## CoPt (space group Cmcm)
DFT (r2SCAN) results
resistivity times mean free path along worst axis: 13.3 ×10⁻¹⁶ Ω m²
spin polarisation of current: 55 %

## InNbNi₄ (space group Cmcm)
DFT (r2SCAN) results
resistivity times mean free path along worst axis: 43.8 ×10⁻¹⁶ Ω m²

## Ca4CuAg3 (space group Pmm2)
DFT (r2SCAN) results
resistivity times mean free path along worst axis: 19.4 ×10⁻¹⁶ Ω m²

## Np₂Sb (space group P6₃/mmc)
DFT (r2SCAN) results
resistivity times mean free path along worst axis: 29.5 ×10⁻¹⁶ Ω m²

## Mn₅Ti₄V (space group P4/mmm)
DFT (r2SCAN) results
resistivity times mean free path along worst axis: 22.4 ×10⁻¹⁶ Ω m²
spin polarisation of current: -40 %

## Nb₂O₆SrTi₂ (space group P4/mmm)
r²SCAN+U results
resistivity times mean free path along worst axis: 142 ×10⁻¹⁶ Ω m²

## La₃P₄Rh₇ (space group C2/m)
DFT (r2SCAN) results
resistivity times mean free path along worst axis: 26.4 ×10⁻¹⁶ Ω m²

## LaMgAg2In2 (space group P-3m1)
DFT (r2SCAN) results
resistivity times mean free path along worst axis: 15.9 ×10⁻¹⁶ Ω m²

## LiMg2Pt5 (space group I4/mmm)
DFT (r2SCAN) results
resistivity times mean free path along worst axis: 10.6 ×10⁻¹⁶ Ω m²

## Ca₂Mg₅N₂P₃ (space group I4/mmm)
DFT (r2SCAN) results
resistivity times mean free path along worst axis: 70.5 ×10⁻¹⁶ Ω m²

## Ni₄Pt₈Y (space group I4/mmm)
DFT (r2SCAN) results
resistivity times mean free path along worst axis: 14.3 ×10⁻¹⁶ Ω m²
spin polarisation of current: 21 %

## Al₂AuCrIr₂Ti₂ (space group P-4m2)
DFT (r2SCAN) results
resistivity times mean free path along worst axis: 22.7 ×10⁻¹⁶ Ω m²
spin polarisation of current: 46 %

## Ga₄HoNi (space group Cmcm)
DFT (r2SCAN) results
resistivity times mean free path along worst axis: 25.5 ×10⁻¹⁶ Ω m²

## Ba₄LuO₁₂Re₂ (space group R-3m)
DFT (r2SCAN) results
resistivity times mean free path along worst axis: 121 ×10⁻¹⁶ Ω m²
spin polarisation of current: 99 %

## P₃Pd₇Sr₂Zn (space group I-4m2)
DFT (r2SCAN) results
resistivity times mean free path along worst axis: 185 ×10⁻¹⁶ Ω m²

## SrFeRhGe2 (space group I-4m2)
DFT (r2SCAN) results
resistivity times mean free path along worst axis: 55.5 ×10⁻¹⁶ Ω m²

## Ag3Zn4 (space group P63/m)
DFT (r2SCAN) results
resistivity times mean free path along worst axis: 13.2 ×10⁻¹⁶ Ω m²

## ZrVMn4 (space group R3m)
DFT (r2SCAN) results
resistivity times mean free path along worst axis: 15.7 ×10⁻¹⁶ Ω m²
spin polarisation of current: 27 %

## Sc4CuS2 (space group Cmcm)
DFT (r2SCAN) results
resistivity times mean free path along worst axis: 47.8 ×10⁻¹⁶ Ω m²

## YRhAl (space group Pnma)
DFT (r2SCAN) results
resistivity times mean free path along worst axis: 48.9 ×10⁻¹⁶ Ω m²

## HfZrPtCu (space group Amm2)
DFT (r2SCAN) results
resistivity times mean free path along worst axis: 21.8 ×10⁻¹⁶ Ω m²
spin polarisation of current: 1 %

## Ba2Zn3GaAl4 (space group P-4m2)
DFT (r2SCAN) results
resistivity times mean free path along worst axis: 34.0 ×10⁻¹⁶ Ω m²

## CdSmTl (space group P6₃/mmc)
DFT (r2SCAN) results
resistivity times mean free path along worst axis: 30.2 ×10⁻¹⁶ Ω m²

## Ir₂Rh₆Zn (space group C2/m)
DFT (r2SCAN) results
resistivity times mean free path along worst axis: 9.96 ×10⁻¹⁶ Ω m²

## BHf₂Sn (space group R-3m)
DFT (r2SCAN) results
resistivity times mean free path along worst axis: 61.6 ×10⁻¹⁶ Ω m²

## Pt₃Ru₃V₂ (space group Pmmm)
DFT (r2SCAN) results
resistivity times mean free path along worst axis: 16.5 ×10⁻¹⁶ Ω m²

## NiRhP (space group P4/nmm)
DFT (r2SCAN) results
resistivity times mean free path along worst axis: 34.8 ×10⁻¹⁶ Ω m²

## Zr2TiNi3PdAs4 (space group Pm)
DFT (r2SCAN) results
resistivity times mean free path along worst axis: 126 ×10⁻¹⁶ Ω m²

## BiSc₆Se₄ (space group Cmcm)
DFT (r2SCAN) results
resistivity times mean free path along worst axis: 32.3 ×10⁻¹⁶ Ω m²

## Ca₃Ga₂Sn₄ (space group C2/m)
DFT (r2SCAN) results
resistivity times mean free path along worst axis: 124 ×10⁻¹⁶ Ω m²

## Cu₄InY₅ (space group P4/mmm)
DFT (r2SCAN) results
resistivity times mean free path along worst axis: 18.7 ×10⁻¹⁶ Ω m²

## BaAu2 (space group P6/mmm)
DFT (r2SCAN) results
resistivity times mean free path along worst axis: 38.6 ×10⁻¹⁶ Ω m²